Cs2LiLuF6 (Fm-3m) / r2SCAN+rVV10 / volume 16 Å3/atom
cubic KMoO₃ (Pm3̄m), compare: mixture / LDA / V0 (LDA) 11.61 Å3/atom / LDA formation energy -2.433 eV atom⁻¹ / highest LDA on-site magnetic moment 0.00 Bohr magnetons
trigonal HgO₆Sb₂ (P3̄1m) / r2SCAN+rVV10 / E_f -1.3 eV atom⁻¹
cubic GaMn₃N (Pm3̄m) / r²SCAN / E_f -0.4 eV atom⁻¹
monoclinic AuF₈Sn (C2/m) / r²SCAN / density 5.63 g/cm3 / energy relative to competing phases 62 meV per atom / cohesive energy Ec 3.13 eV atom⁻¹
cubic CdNi₄Y (F4̄3m) / r²SCAN / E_f -0.3 eV atom⁻¹
monoclinic B₂F₁₀H₂Mg (P2₁/c) / r2SCAN+rVV10 / computed Eg 9.0 eV
tetragonal Br₆Cs₂V (I4/mmm) / r2SCAN+U+rVV10 (remark: the magnetic order is undecided) / maximum on-site magnetic moment 1.08 Bohr magnetons / magnetization 0.04 T / min(E_non-FM) − EFM 0.0 meV per magnetic atom